Computed values

## Mg3MoN3 (Cmcm), (001) surface, 6.7 Å film
PET-OMAD-S (machine-learned potential) results
γ_surf: 0.9 J/m²

## (11-20) Au1 Sb1 Sn2 surface (R3m), film thickness 6.2 Å
PBEsol+D3(BJ) results
remark: doubtful: it includes the strain energy of another functional's geometry
γ_surf: 0.9 J/m²